Computed values

According to HSE06 + SOC, conduction-band electrons in Cu3PSe3S (No. 8) has an absolute Seebeck coefficient S(T = 600 K) at doping level N = 1e+18 cm⁻³ of -526 μV K⁻¹, an absolute Seebeck coefficient S(T = 600 K) at doping level N = 1e+19 cm⁻³ of -333 μV K⁻¹, an absolute Seebeck coefficient S(T = 600 K) at doping level N = 1e+20 cm⁻³ of -171 μV K⁻¹ and an absolute Seebeck coefficient S(T = 600 K) at doping level N = 1e+21 cm⁻³ of -75 μV K⁻¹.
According to r2SCAN + SOC, conduction-band electrons in BiLaO3 (No. 148) has an absolute Seebeck coefficient S(T = 600 K) at doping level N = 1e+18 cm⁻³ of -623 μV K⁻¹, an absolute Seebeck coefficient S(T = 600 K) at doping level N = 1e+19 cm⁻³ of -426 μV K⁻¹, an absolute Seebeck coefficient S(T = 600 K) at doping level N = 1e+20 cm⁻³ of -242 μV K⁻¹ and an absolute Seebeck coefficient S(T = 600 K) at doping level N = 1e+21 cm⁻³ of -116 μV K⁻¹.
According to r2SCAN + SOC, holes in the valence band of Sr3Ge2B6O16 (No. 2) (remark: The holes are so heavy that they may hop rather than move in bands, which the calculation assumes) has an absolute Seebeck coefficient S(T = 600 K) at doping level N = 1e+18 cm⁻³ of 802 μV K⁻¹, an absolute Seebeck coefficient S(T = 600 K) at doping level N = 1e+19 cm⁻³ of 604 μV K⁻¹, an absolute Seebeck coefficient S(T = 600 K) at doping level N = 1e+20 cm⁻³ of 406 μV K⁻¹ and an absolute Seebeck coefficient S(T = 600 K) at doping level N = 1e+21 cm⁻³ of 207 μV K⁻¹.
At the r2SCAN + SOC level, holes in the valence band of CdBeGe2As4 (No. 82) (remark: The undoped crystal's own electrons and holes change the coefficient by 10 μV/K or more up to 10¹⁸ per cm³ at 600 K and up to 10¹⁹ at 900 K, and the second set's often at heavier doping and lower temperature too. Those values hang on the gap, and on giving electrons and holes the same relaxation time. r2SCAN usually makes a gap too narrow. HSE06 gives these bands a gap of 0.91 eV) shows an absolute Seebeck coefficient S(T = 600 K) at doping level N = 1e+18 cm⁻³ of 514 μV K⁻¹, an absolute Seebeck coefficient S(T = 600 K) at doping level N = 1e+19 cm⁻³ of 349 μV K⁻¹, an absolute Seebeck coefficient S(T = 600 K) at doping level N = 1e+20 cm⁻³ of 187 μV K⁻¹ and an absolute Seebeck coefficient S(T = 600 K) at doping level N = 1e+21 cm⁻³ of 82 μV K⁻¹.
At the HSE06 + SOC level, conduction-band electrons in SrB2S4 (No. 148) shows an absolute Seebeck coefficient S(T = 600 K) at doping level N = 1e+18 cm⁻³ of -739 μV K⁻¹, an absolute Seebeck coefficient S(T = 600 K) at doping level N = 1e+19 cm⁻³ of -541 μV K⁻¹, an absolute Seebeck coefficient S(T = 600 K) at doping level N = 1e+20 cm⁻³ of -343 μV K⁻¹ and an absolute Seebeck coefficient S(T = 600 K) at doping level N = 1e+21 cm⁻³ of -148 μV K⁻¹.
At the r2SCAN + SOC level, holes in the valence band of Ga2Sr3As4 (No. 15) shows an absolute Seebeck coefficient S(T = 600 K) at doping level N = 1e+18 cm⁻³ of 467 μV K⁻¹, an absolute Seebeck coefficient S(T = 600 K) at doping level N = 1e+19 cm⁻³ of 274 μV K⁻¹, an absolute Seebeck coefficient S(T = 600 K) at doping level N = 1e+20 cm⁻³ of 116 μV K⁻¹ and an absolute Seebeck coefficient S(T = 600 K) at doping level N = 1e+21 cm⁻³ of 43 μV K⁻¹.
According to HSE06 + SOC, conduction-band electrons in Ta2MgO6 (No. 60) has an absolute Seebeck coefficient S(T = 600 K) at doping level N = 1e+18 cm⁻³ of -770 μV K⁻¹, an absolute Seebeck coefficient S(T = 600 K) at doping level N = 1e+19 cm⁻³ of -572 μV K⁻¹, an absolute Seebeck coefficient S(T = 600 K) at doping level N = 1e+20 cm⁻³ of -374 μV K⁻¹ and an absolute Seebeck coefficient S(T = 600 K) at doping level N = 1e+21 cm⁻³ of -181 μV K⁻¹.
At the HSE06 + SOC level, electrons in HgAs2 (P-3m1) shows an absolute Seebeck coefficient S(T = 600 K) at doping level N = 1e+18 cm⁻³ of -122 μV K⁻¹, an absolute Seebeck coefficient S(T = 600 K) at doping level N = 1e+19 cm⁻³ of -279 μV K⁻¹, an absolute Seebeck coefficient S(T = 600 K) at doping level N = 1e+20 cm⁻³ of -157 μV K⁻¹ and an absolute Seebeck coefficient S(T = 600 K) at doping level N = 1e+21 cm⁻³ of -61 μV K⁻¹.
At the r2SCAN + SOC level, conduction-band electrons in SbSiTe3 (No. 148) (remark: The undoped crystal's own electrons and holes change the coefficient by 10 μV/K or more up to 10¹⁸ per cm³ at 600 K and up to 10¹⁹ at 900 K, and the second set's often at heavier doping and lower temperature too. Those values hang on the gap, and on giving electrons and holes the same relaxation time. r2SCAN usually makes a gap too narrow. HSE06 gives these bands a gap of 0.66 eV) shows an absolute Seebeck coefficient S(T = 600 K) at doping level N = 1e+18 cm⁻³ of -414 μV K⁻¹, an absolute Seebeck coefficient S(T = 600 K) at doping level N = 1e+19 cm⁻³ of -251 μV K⁻¹, an absolute Seebeck coefficient S(T = 600 K) at doping level N = 1e+20 cm⁻³ of -159 μV K⁻¹ and an absolute Seebeck coefficient S(T = 600 K) at doping level N = 1e+21 cm⁻³ of -74 μV K⁻¹.
At the r2SCAN + SOC level, conduction-band electrons in ZrPbTl2S4 (No. 15) (remark: The undoped crystal's own electrons and holes change the coefficient by 10 μV/K or more up to 10¹⁸ per cm³ at 900 K, and the second set's often at heavier doping and lower temperature too. Those values hang on the gap, and on giving electrons and holes the same relaxation time. r2SCAN usually makes a gap too narrow. HSE06 gives these bands a gap of 1.19 eV) shows an absolute Seebeck coefficient S(T = 600 K) at doping level N = 1e+18 cm⁻³ of -461 μV K⁻¹, an absolute Seebeck coefficient S(T = 600 K) at doping level N = 1e+19 cm⁻³ of -267 μV K⁻¹, an absolute Seebeck coefficient S(T = 600 K) at doping level N = 1e+20 cm⁻³ of -109 μV K⁻¹ and an absolute Seebeck coefficient S(T = 600 K) at doping level N = 1e+21 cm⁻³ of -38 μV K⁻¹.
According to HSE06 + SOC, conduction-band electrons in tetragonal Pb2CsCl5 has an absolute Seebeck coefficient S(T = 600 K) at doping level N = 1e+18 cm⁻³ of -648 μV K⁻¹, an absolute Seebeck coefficient S(T = 600 K) at doping level N = 1e+19 cm⁻³ of -451 μV K⁻¹, an absolute Seebeck coefficient S(T = 600 K) at doping level N = 1e+20 cm⁻³ of -259 μV K⁻¹ and an absolute Seebeck coefficient S(T = 600 K) at doping level N = 1e+21 cm⁻³ of -114 μV K⁻¹.
According to HSE06 + SOC, conduction-band electrons in HgTl2SiSe4 (No. 121) has an absolute Seebeck coefficient S(T = 600 K) at doping level N = 1e+18 cm⁻³ of -521 μV K⁻¹, an absolute Seebeck coefficient S(T = 600 K) at doping level N = 1e+19 cm⁻³ of -326 μV K⁻¹ and an absolute Seebeck coefficient S(T = 600 K) at doping level N = 1e+20 cm⁻³ of -153 μV K⁻¹.
According to r2SCAN + SOC, holes in the valence band of BaGeSi3O9 (No. 188) has an absolute Seebeck coefficient S(T = 600 K) at doping level N = 1e+18 cm⁻³ of 760 μV K⁻¹, an absolute Seebeck coefficient S(T = 600 K) at doping level N = 1e+19 cm⁻³ of 562 μV K⁻¹, an absolute Seebeck coefficient S(T = 600 K) at doping level N = 1e+20 cm⁻³ of 364 μV K⁻¹ and an absolute Seebeck coefficient S(T = 600 K) at doping level N = 1e+21 cm⁻³ of 170 μV K⁻¹.
According to HSE06 + SOC, holes in the valence band of In4SiS4 (No. 9) has an absolute Seebeck coefficient S(T = 600 K) at doping level N = 1e+18 cm⁻³ of 616 μV K⁻¹, an absolute Seebeck coefficient S(T = 600 K) at doping level N = 1e+19 cm⁻³ of 418 μV K⁻¹, an absolute Seebeck coefficient S(T = 600 K) at doping level N = 1e+20 cm⁻³ of 224 μV K⁻¹ and an absolute Seebeck coefficient S(T = 600 K) at doping level N = 1e+21 cm⁻³ of 64 μV K⁻¹.
According to HSE06 + SOC, electrons in Sb2O5 (C2/c) has an absolute Seebeck coefficient S(T = 600 K) at doping level N = 1e+18 cm⁻³ of -414 μV K⁻¹, an absolute Seebeck coefficient S(T = 600 K) at doping level N = 1e+19 cm⁻³ of -223 μV K⁻¹ and an absolute Seebeck coefficient S(T = 600 K) at doping level N = 1e+20 cm⁻³ of -76 μV K⁻¹.
At the HSE06 + SOC level, conduction-band electrons in PtZnBa3O6 (No. 167) (remark: The electrons are so heavy that they may hop rather than move in bands, which the calculation assumes) shows an absolute Seebeck coefficient S(T = 600 K) at doping level N = 1e+18 cm⁻³ of -830 μV K⁻¹, an absolute Seebeck coefficient S(T = 600 K) at doping level N = 1e+19 cm⁻³ of -632 μV K⁻¹, an absolute Seebeck coefficient S(T = 600 K) at doping level N = 1e+20 cm⁻³ of -434 μV K⁻¹ and an absolute Seebeck coefficient S(T = 600 K) at doping level N = 1e+21 cm⁻³ of -239 μV K⁻¹.